compound & space group & case & functional & remark & result \\
\hline
ordered MgSe$_{0.5}$S$_{0.5}$ & No. 166 & V$_{S}^{0}$ defect, S-rich & DFT (r2SCAN) & - & formation energy 4.81 eV \\
calcium metagermanate wollastonite & - & O$_{i}$ defect & r2SCAN with HSE06 band edges & - & emission width at 300 K (electron capture at charge -1) 0.77 eV \\
D011 nickel trialuminide & - & (110) surface, outermost layer NiAl, subsurface 2 Al & DFT (r2SCAN) & - & tensile surface stress averaged over directions 1.8 N/m \\
Ge$_{0.733}$Cr$_{0.267}$Te & No. 160 & configurationally random alloy & r2SCAN+rVV10 & - & mean nearest neighbour distances (Ge–Te) 2.97 Å; mean nearest neighbour distances (Cr–Te) 2.88 Å \\
CoIr & I41/amd & (101) surface, ending in Co over Ir & DFT (r2SCAN) & - & moment within spheres of topmost atoms (Co) 2.14 μB \\
SnNb$_2$O$_6$ (tin niobate) & No. 15 & hole trapped by its own lattice distortion & DFT (r2SCAN) & - & trapping energy 0.26 eV; level above valence band 0.93 eV; distortion energy 0.67 eV; hopping barrier 0.09 eV \\
Rh3Te2 & Cmcm & - & DFT (r2SCAN) & - & states at Fermi level with spin-orbit coupling 0.63 per eV per atom \\
Mg3NF3 & Pm-3m & neutral N vacancy, N-rich & DFT (r2SCAN) & - & unrelaxed formation energy 6.91 eV \\
RbZn$_4$(BO$_3$)$_3$ & No. 13 & Rb$_{i}$ defect & r2SCAN with HSE06 band edges & further charges may be stable & unpaired electrons (charge +1) 0.00; unpaired electrons (charge 0) 1 \\
AgRh2F12 & P-1 & - & r2SCAN+rVV10 & - & exfoliation energy 16.5 meV/Å²; exfoliation energy 27 meV/atom; layer ionisation energy 8.89 eV; layer electron affinity 8.81 eV \\
A15 triniobium germanide & - & S at infinite dilution & DFT (r2SCAN) & it replaces Ge; with a chemical potential of -1.53 eV for the replaced atom & heat of solution from its element -1.31 eV \\
monoclinic As2Se3 & P21/c & interstitial As & r2SCAN+rVV10 with HSE06 band edges & further charges may be stable & zero phonon line (electron capture at charge +2) 1.50 eV; relaxation energy (electron capture at charge +2) 0.50 eV; emission peak if radiative (electron capture at charge +2) 1.00 eV; emission width at 300 K (electron capture at charge +2) 0.38 eV \\
Bi$_2$Ti$_4$O$_{11}$ (bismuth tetratitanate) & No. 15 & F$_{O}$ defect, site 8f at 0.18 0.26 0.72, in the growth that favours it most & r2SCAN with HSE06 band edges & further charges may be stable & formation energy with Fermi level in mid gap -0.45 eV \\
L12 Pd3Sn & Pm-3m & (111) surface, ending in Pd3Sn over Pd3Sn & DFT (r2SCAN) & - & surface energy 1.28 J/m2 \\
Sr$_7$Zr(BO$_3$)$_6$ & No. 148 & hole trapped by its own lattice distortion & DFT (r2SCAN) & - & trapping energy 1.04 eV; level above valence band 2.47 eV; distortion energy 1.43 eV \\
Gd$_{0.625}$Y$_{0.375}$VO$_3$ & No. 62 & configurationally random alloy & r2SCAN+U & - & mean nearest neighbour distances (Gd–O) 2.45 Å; mean nearest neighbour distances (Y–O) 2.43 Å \\
Gd2Ni2In & Cmmm & (110) surface, ending in Gd over Ni & DFT (r2SCAN) & - & tensile surface stress averaged over directions 1.2 N/m \\
AlN (aluminium nitride) & No. 136 & P$_{N}$ defect & hybrid DFT (HSE06) & further charges may be stable & transition level above valence band (+1/0) 0.95 eV; transition level below conduction band (+1/0) 4.25 eV \\
ordered LiTa$_{0.5}$Nb$_{0.5}$O$_3$ & No. 146 & F$_{O}$ defect, site 9b at 0.05 0.34 0.78 & r2SCAN with HSE06 band edges & further charges may be stable & unpaired electrons (charge +1) 0.00; unpaired electrons (charge 0) 1 \\
KCuZrSe$_3$ & No. 63 & H$_{i}$ defect, in the growth that favours it most & r2SCAN with HSE06 band edges & - & formation energy with Fermi level at valence band top (charge +1) 1.22 eV; formation energy with Fermi level at valence band top (charge -1) 2.52 eV \\
baddeleyite-type hafnium(IV) oxide & - & (In$_{Hf}$ + Sc$_{Hf}$) complex & PBE0 & the host may rearrange around In_Hf–Sc_Hf(+1); the host may rearrange around In_Hf(+1) & binding energy (positive if they attract) (In_Hf(+1) + Sc_Hf(0) → In_Hf–Sc_Hf(+1)) 0.22 eV \\
HfZrO4 & Cmmm & (110) surface, ending in O over Hf, from the bulk band edges & DFT (r2SCAN) & - & ionization energy 7.94 eV \\
Ga$_2$O$_3$ (gallium sesquioxide) & - & diffusion of O-site Cl via O vacancies, β-phase, charge state +3 & RPA+ on r2SCAN's orbitals & The guest and the vacancy have formal charges of one sign, so they may repel, and be kept together only by the definition; this method missed its lab check & migration barrier (along [0 1 0]) 1.93 eV \\
FeCo$_2$Al$_3$ & No. 123 & (100) surface, outermost layer half a layer of Al, subsurface FeCo$_2$ & DFT (r2SCAN) & - & work function 3.98 eV \\